1. Ag2GaAlO4 (P-3m1), O vacancy, site 2d at 1/3 2/3 0.08: HSE06 (remark: further charges may be stable) transition level above valence band (+2/+1) 1.00 eV, transition level below conduction band (+2/+1) 1.43 eV, transition level above valence band (+1/0) 1.37 eV, transition level below conduction band (+1/0) 1.05 eV
2. Te2SO7 (Pmn21, #31), Tb on the Te site (Tb_Te): r2SCAN+rVV10 with HSE06 band edges (remark: The perfect crystal gains by a distortion that a defect or a carrier set off in another calculation, so it is probably unstable at 0 K, and these numbers are for the undistorted form; 4f levels left out) transition level above valence band (+1/-1) 0.92 eV, transition level below conduction band (+1/-1) 3.53 eV
3. Sr3As4 (Fdd2, #43), As vacancy (V_As), site 16b at 0.09 0.33 0.48: DD-RSH-CAM (remark: further charges may be stable) transition level above valence band (+1/0) 1.17 eV, transition level below conduction band (+1/0) 0.03 eV
4. Ga3InN4 (P3m1, #156), Sn on the In site (Sn_In): HSE06 transition level above valence band (+1/0) 1.84 eV, transition level below conduction band (+1/0) 0.02 eV
5. ZrO2 (Pca21), S on O's site, site 4a at 0.13 0.43 0.36: r2SCAN with HSE06 band edges transition level above valence band (+4/+2) 1.43 eV, transition level below conduction band (+4/+2) 4.07 eV, transition level above valence band (+2/0) 1.87 eV, transition level below conduction band (+2/0) 3.62 eV
6. Pb2(BO3)Br (P321), Br vacancy: HSE06 transition level above valence band (+1/0) 3.54 eV, transition level below conduction band (+1/0) 0.74 eV, transition level above valence band (0/-1) 3.82 eV, transition level below conduction band (0/-1) 0.47 eV
7. AlCuSeS (I212121, #24), Se vacancy (V_Se): r2SCAN with HSE06 band edges transition level above valence band (+2/0) 0.56 eV, transition level below conduction band (+2/0) 2.06 eV, transition level above valence band (0/-1) 1.86 eV, transition level below conduction band (0/-1) 0.77 eV, transition level above valence band (-1/-2) 2.52 eV, transition level below conduction band (-1/-2) 0.10 eV
8. 2H beta-gallium monoselenide, I on the Se site (I_Se): r2SCAN+rVV10 with HSE06 band edges transition level above valence band (+1/0) 1.32 eV, transition level below conduction band (+1/0) 0.56 eV, transition level above valence band (0/-1) 1.33 eV, transition level below conduction band (0/-1) 0.54 eV
9. In2CuPS2 (I-4m2, #119), Cu vacancy (V_Cu): DD-RSH-CAM transition level above valence band (0/-1) 0.73 eV, transition level below conduction band (0/-1) 0.62 eV
10. ZnHgSe2 (I-42d, #122), native Hg interstitial (Hg_i): HSE06 (remark: further charges may be stable) transition level above valence band (+2/+1) 0.98 eV, transition level below conduction band (+2/+1) 0.02 eV, transition level above valence band (+1/0) 1.00 eV, transition level below conduction band (+1/0) 0.00 eV
11. diamond cubic Si (Fd-3m), Au on Si's site next to C on Si's site: r2SCAN (remark: at or just beyond a band edge in HSE06) transition level above valence band (-1/-2) 0.94 eV
12. HfZrO4 (hafnium zirconate) (Pc, #7), vacancy-H pair (V_Hf–H_i), an ordered alloy: r2SCAN (remark: the host may rearrange around v_Hf–H_i(+1); the host may rearrange around v_Hf–H_i(0)) transition level above valence band (+1/0) 0.51 eV
13. DyMoO4Cl (C2/m), Mn on Mo's site: HSE06 (remark: further charges may be stable; 4f levels left out) transition level above valence band (-2/-3) 3.53 eV, transition level below conduction band (-2/-3) 0.27 eV
14. orthorhombic lanthanum scandium oxide (Pnma, #62), La vacancy (V_La): r2SCAN with HSE06 band edges transition level above valence band (+3/+2) 0.15 eV, transition level below conduction band (+3/+2) 5.70 eV, transition level above valence band (+2/+1) 0.77 eV, transition level below conduction band (+2/+1) 5.08 eV, transition level above valence band (+1/-2) 1.16 eV, transition level below conduction band (+1/-2) 4.69 eV
15. cubic barium zirconium oxide (Pm-3m, #221), Zr on the Ba site (Zr_Ba): HSE06 (remark: further charges may be stable) transition level above valence band (+2/+1) 3.92 eV, transition level below conduction band (+2/+1) 0.76 eV
16. zinc-blende ZnSe (F-43m, #216), Ru on the Zn site (Ru_Zn): r2SCAN with HSE06 band edges transition level above valence band (+2/+1) 0.48 eV, transition level below conduction band (+2/+1) 1.93 eV, transition level above valence band (+1/0) 1.11 eV, transition level below conduction band (+1/0) 1.30 eV, transition level above valence band (0/-1) 1.73 eV, transition level below conduction band (0/-1) 0.68 eV